First-principles data

Nb$_{3}$N$_{4}$ [Pm$\bar{3}$m]
functional: r²SCAN
atomic volume: 11.3 Å³/atom

KIrO$_{2}$ [P6$_{3}$/mmc]
functional: HSE06
calculated minimum direct band gap: 3.66 eV

NiHf$_{3}$S$_{6}$ [R$\bar{3}$]
functional: Boltzmann transport at a constant relaxation time (r2SCAN's bands fitted to HSE06's, with spin-orbit coupling)
thermopower at 300 K for hole doping of 10²⁰ cm⁻³ within the constant scattering time approximation: 69 μV/K
p-type power factor anisotropy at 300 K (best-axis peak over worst-axis value at the same doping): 1.8
n-type Fermi surface complexity factor N$_{v}$*K* at 10²⁰ cm⁻³ and 300 K: 5.9
p-type N$_{v}$*K* at 300 K and a carrier density of 10²⁰ cm⁻³: 11.0

Mg$_{6}$Pd$_{3}$Sn [P4/mmm]
functional: r²SCAN
calculated band gap E$_{g}$: 0.00 eV

La$_{2}$MgS$_{3}$ [P$\bar{3}$m1]
functional: r2SCAN+rVV10
bulk modulus K: 80 GPa

Al2CS [I-42d]
functional: r²SCAN
atomic volume: 15.2 Å³/atom

MgNi2Sn [Fm-3m], (221) surface, no spin
functional: r²SCAN
surface energy γ: 1.32 J/m^2

K2MgTiSi2 [P-4m2], temperature: 300
functional: PET-MAD, anharmonic (SCPH), static frequency at 300 K, on a structure that the potential relaxed and DFT didn't
static ω(Γ) of the lowest optical branch at T = 300 K (SCPH, MLIP): 106 1/cm

CF$_{4}$(321) surface [I$\bar{4}$3m]
functional: r2SCAN+rVV10
surface energy γ: 0.07 J/m^2

Ga$_{3}$Al$_{6}$Sb$_{5}$As$_{4}$ [Imm2]
functional: r2SCAN+rVV10 with the gap of HSE06, with independent particles
highest principal refractive index n$_{max}$ (λ → ∞): 3.22
effective single-oscillator energy: 4.0 eV

In$_{3}$SnO$_{6}$ [Ia$\bar{3}$]
functional: r2SCAN+rVV10
formation enthalpy: -1.79 eV per atom

Co$_{3}$PtAl$_{4}$(100) surface [P4/mmm]
functional: r²SCAN
surface energy γ: 2.44 J/m^2

Be$_{2}$Zn$_{7}$As$_{6}$ [P$\bar{1}$]
functional: r²SCAN
bulk modulus K: 69 GPa

ordered Ge$_{0.25}$Si$_{0.75}$C [I$\bar{4}$2m]
functional: r²SCAN
bulk modulus K: 218 GPa

SnTe$_{2}$(10$\bar{1}$2) surface [P$\bar{3}$m1]
functional: r2SCAN+rVV10
WF: 4.93 eV

Cs$_{3}$CuSiPoTe$_{3}$ [P2$_{1}$2$_{1}$2$_{1}$]
functional: HSE06
calculated minimum direct band gap: 2.08 eV
density: 4.76 g cm⁻³

KBa$_{2}$FeGe$_{2}$O$_{8}$ [P$\bar{3}$m1]
functional: r2SCAN+U
maximum local moment m$_{max}$: 4.07 μ_B
J$_{s}$: 0.00 T
energy of the lowest non-ferromagnetic order relative to the ferromagnetic state: -9 meV per magnetic atom

CoNiCu$_{2}$ [P$\bar{6}$m2], double counting: fixed, bands: r2scan, kelvin: 600
functional: r2SCAN+DMFT at 600 K with a fixed double counting
relative resistivity variation (assumed scattering rate 1/τ → 0.1/τ): 49 %

BaGaON [Cmce]
functional: r²SCAN
magnetic moment: 0.00 μB/atom

MgAl$_{2}$O$_{4}$ [P4$_{1}$22]
functional: Boltzmann equation in r2SCAN
fraction of the phonon thermal conductivity carried by interband tunneling at 300 K (r2SCAN BTE): 1.99 %
κ$_{L}$ anisotropy (max/min) at 300 K from the r²SCAN phonon BTE: 1.05
smallest eigenvalue of the κ$_{L}$ tensor at 300 K (r2SCAN-BTE): 45.52 W m-1 K-1
r2SCAN Boltzmann-equation mean phonon linewidth relative to frequency at 300 K: 0.49 %
average κ$_{L}$ at 300 K (BTE, r2SCAN): 46.25 W m-1 K-1
direction-averaged κ$_{L}$ (r2SCAN, 300 K, 20 nm grains): 10.2 W m-1 K-1
lab value: MgAl2O4 (Fd-3m): thermal conductivity 15 W/(m K) (ceramic)

CsVN$_{2}$ [Fd$\bar{3}$m]
functional: HSE06
calculated minimum direct band gap: 1.28 eV

Pb5Cu2Se6 [R-3m]
functional: HSE06
calculated minimum direct band gap: 0.42 eV
density: 7.95 g cm⁻³
ΔE vs. competing phases: 11 meV atom⁻¹

GaVO$_{4}$ [P$\bar{1}$]
functional: r2SCAN+U
density: 5.25 g cm⁻³

Y$_{2}$Cu$_{9}$Zn$_{8}$ [R$\bar{3}$m]
functional: r²SCAN
electron-phonon resistivity at 300 K: 23.8 μΩ-cm